At the r2SCAN level, zinc blende AlN shows a calculated band gap of 3.98 eV. In experiments on AlN (F-43m), the band gap is 5.34 eV (zincblende).
At the PBEsol+D3 level, the trigonal In2BAs3(11-20) surface (P3m1) (6.0 Å film) shows a calculated band gap of 0.34 eV.
According to HSE06, monoclinic scandium aluminum nitride (Sc3AlN4) (P2/c) has a calculated band gap of 1.40 eV.
According to PBEsol, a 2D sheet of 1T-HfS2 (5 layers) has a calculated band gap of 0.91 eV. As measured, bulk HfS2 (P-3m1) has a band gap of 1.96 eV (indirect).
According to revPBE, monoclinic VMoCo2Ni2 intermetallic (C2) has a calculated band gap of 0.00 eV.
According to HSE06@PBE, orthorhombic Cd2SSe (Pmn21) has a calculated band gap of 1.52 eV.
At the PBE+D3 level, the corundum-type In2S3(10-11) surface (5.5 Å film) shows a calculated band gap of 1.33 eV. When bulk In2S3 (β, I41/amd) is measured, the band gap is 2.1 eV (indirect).
At the r2SCAN level, cubic aluminum gallium arsenide (Al3GaAs4) (P-43m) shows a calculated band gap of 1.52 eV. As measured, Ga0.25Al0.75As (alloy, F-43m) has a band gap of 2.0 eV (300 K, indirect, Schottky barrier photoresponse).